With r2SCANh, we obtain for Al₇Ga₆MoSb₆As₇O in No. 1 a theoretical band gap of 0.69 eV. Calculations on Zn₃Cu₂Ni₂Ge in No. 59 with r2SCAN+rVV10 yield a volume of 12.0 Å³ per atom.